DFT results

Calculations on Ta4Cr2C3P3 (C2/c, no. 15) with r2SCAN meta-GGA yield a first-neighbor distance r(Cr–C) of 2.17 Å, a first-neighbor distance r(Ta–C) of 2.17 Å and a first-neighbor distance r(Cr–P) of 2.41 Å. Calculations on AcGa3(BO3)4 (R32, no. 155) with r2SCAN meta-GGA yield a first-neighbor distance r(B–O) of 1.36 Å, a first-neighbor distance r(Ga–O) of 1.91 Å and a first-neighbor distance r(Ac–O) of 2.48 Å. Calculations on Y3Ir2PtSn3 (P-62m, no. 189) with r2SCAN meta-GGA yield a first-neighbor distance r(Ir–Sn) of 2.79 Å, a first-neighbor distance r(Pt–Sn) of 2.79 Å and a first-neighbor distance r(Y–Ir) of 3.01 Å. With r2SCAN meta-GGA, we obtain for Mg4Zn3Ga (R-3m) a first-neighbor distance r(Mg–Zn) of 2.80 Å and a first-neighbor distance r(Mg–Ga) of 2.85 Å. With r2SCAN+rVV10, we obtain for CsRbSr2As2 (P4mm) a first-neighbor distance r(Sr–As) of 3.11 Å, a first-neighbor distance r(Rb–As) of 3.47 Å and a first-neighbor distance r(Cs–As) of 3.52 Å. Calculations on Sr2Pt6SiAs (R-3m) with r2SCAN meta-GGA yield a first-neighbor distance r(Pt–Si) of 2.40 Å, a first-neighbor distance r(Pt–As) of 2.44 Å and a first-neighbor distance r(Sr–Pt) of 3.18 Å. With r2SCAN+rVV10, we obtain for C13H17Cl2NO (P21) a first-neighbor distance r(H–Cl) of 2.09 Å. With r2SCAN meta-GGA, we obtain for TiAgGa2 (P4/mmm, no. 123) a first-neighbor distance r(Ag–Ga) of 2.79 Å and a first-neighbor distance r(Ti–Ga) of 2.79 Å. Calculations on Pd6PtAg (Fm-3m, no. 225) with r2SCAN meta-GGA yield a first-neighbor distance r(Pd–Ag) of 2.78 Å, a minimum Pd–Pd interatomic distance of 2.78 Å and a first-neighbor distance r(Pd–Pt) of 2.78 Å. With r2SCAN+rVV10, we obtain for CsAlS3 (Cc, no. 9) a minimum S–S interatomic distance of 2.12 Å, a first-neighbor distance r(Al–S) of 2.23 Å and a first-neighbor distance r(Cs–S) of 3.50 Å. With r2SCAN meta-GGA, we obtain for NiRh2Te4 (C2/m, no. 12) a first-neighbor distance r(Rh–Te) of 2.63 Å and a first-neighbor distance r(Ni–Te) of 2.68 Å. With r2SCAN+rVV10, we obtain for BaGdCuSeS2 (Cmcm) a first-neighbor distance r(Cu–S) of 2.32 Å, a first-neighbor distance r(Cu–Se) of 2.50 Å, a first-neighbor distance r(Gd–S) of 2.79 Å and a first-neighbor distance r(Ba–Se) of 3.21 Å. Calculations on Cs2La2HfSe6 (C2/m, no. 12) with r2SCAN+rVV10 yield a first-neighbor distance r(Hf–Se) of 2.70 Å, a first-neighbor distance r(La–Se) of 3.00 Å and a first-neighbor distance r(Cs–Se) of 3.57 Å. With r2SCAN+rVV10, we obtain for NiFe2Te2 (Ibam) a minimum Ni–Ni interatomic distance of 2.35 Å, a minimum Fe–Fe interatomic distance of 2.42 Å and a first-neighbor distance r(Ni–Te) of 2.64 Å. With r2SCAN meta-GGA, we obtain for Au4Sb (Imma, no. 74) a minimum Au–Au interatomic distance of 2.80 Å and a first-neighbor distance r(Au–Sb) of 2.94 Å. Calculations on KCoTeO6 (P312, no. 149) with r2SCAN+U yield a first-neighbor distance r(Co–O) of 1.85 Å, a first-neighbor distance r(Te–O) of 1.93 Å and a first-neighbor distance r(K–O) of 2.74 Å. Calculations on RaCeAs2 (R-3m) with r2SCAN+rVV10 yield a first-neighbor distance r(Ce–As) of 2.96 Å and a first-neighbor distance r(Ra–As) of 3.42 Å. Calculations on K4PaPu3Te8 (R-3m) with r2SCAN+rVV10 yield a first-neighbor distance r(Pa–Te) of 3.11 Å, a first-neighbor distance r(Pu–Te) of 3.17 Å and a first-neighbor distance r(K–Te) of 3.48 Å. With r2SCAN+U, we obtain for ZnSc2VO6 (P1) a first-neighbor distance r(V–O) of 1.77 Å, a first-neighbor distance r(Zn–O) of 1.97 Å and a first-neighbor distance r(Sc–O) of 2.04 Å. Calculations on C16H12Cl2CoN8 (P-1) with r2SCAN+rVV10 yield a first-neighbor distance r(C–H) of 1.08 Å, a first-neighbor distance r(C–N) of 1.17 Å, a minimum C–C interatomic distance of 1.38 Å, a first-neighbor distance r(C–Cl) of 1.79 Å and a first-neighbor distance r(Co–N) of 2.07 Å. Calculations on CuMnAm2O6 (P2_1/c, no. 14) with r2SCAN+U yield a first-neighbor distance r(Mn–O) of 1.91 Å, a first-neighbor distance r(Cu–O) of 1.96 Å and a first-neighbor distance r(Am–O) of 2.29 Å. With r2SCAN meta-GGA, we obtain for ordered LiHg0.5Zn0.5F3 (R3, no. 146) a first-neighbor distance r(Li–F) of 1.93 Å, a first-neighbor distance r(Zn–F) of 2.00 Å and a first-neighbor distance r(Hg–F) of 2.22 Å. Calculations on VCoPt6 (P4/mmm) with r2SCAN meta-GGA yield a minimum Pt–Pt interatomic distance of 2.72 Å, a first-neighbor distance r(V–Pt) of 2.73 Å and a first-neighbor distance r(Co–Pt) of 2.75 Å. With r2SCAN meta-GGA, we obtain for Ba2CaAu4Sn3 (P-4m2, no. 115) a first-neighbor distance r(Au–Sn) of 2.73 Å, a first-neighbor distance r(Ca–Au) of 2.92 Å and a first-neighbor distance r(Ba–Au) of 3.58 Å. With r2SCAN meta-GGA, we obtain for BaPtAl6 (P4/mmm, no. 123) a first-neighbor distance r(Pt–Al) of 2.59 Å, a minimum Al–Al interatomic distance of 2.66 Å and a first-neighbor distance r(Ba–Al) of 3.39 Å. With r2SCAN+rVV10, we obtain for RuBrCl6 (C2/c, no. 15) a first-neighbor distance r(Ru–Cl) of 2.26 Å and a first-neighbor distance r(Br–Cl) of 2.39 Å. Calculations on Sr2Pt4ZnSi3 (P-4m2, no. 115) with r2SCAN meta-GGA yield a first-neighbor distance r(Pt–Si) of 2.42 Å, a first-neighbor distance r(Pt–Zn) of 2.53 Å and a first-neighbor distance r(Sr–Zn) of 3.26 Å. With r2SCAN meta-GGA, we obtain for MgCu5Zn2 (P4/mmm) a minimum Cu–Cu interatomic distance of 2.49 Å, a first-neighbor distance r(Cu–Zn) of 2.49 Å and a first-neighbor distance r(Mg–Cu) of 2.61 Å. With r2SCAN meta-GGA, we obtain for Bi5Nb2O12 (C2/m, no. 12) a first-neighbor distance r(Nb–O) of 1.96 Å and a first-neighbor distance r(Bi–O) of 2.27 Å. Calculations on Y2Ag15Zn2 (R-3m, no. 166) with r2SCAN meta-GGA yield a minimum Ag–Ag interatomic distance of 2.72 Å, a minimum Zn–Zn interatomic distance of 2.78 Å and a first-neighbor distance r(Y–Ag) of 3.30 Å. Calculations on MgZnGa (P-6m2, no. 187) with r2SCAN meta-GGA yield a first-neighbor distance r(Zn–Ga) of 2.48 Å and a first-neighbor distance r(Mg–Ga) of 2.97 Å. Calculations on Mn2Ir6B (Fm-3m, no. 225) with r2SCAN meta-GGA yield a first-neighbor distance r(Ir–B) of 2.05 Å and a first-neighbor distance r(Mn–Ir) of 2.79 Å.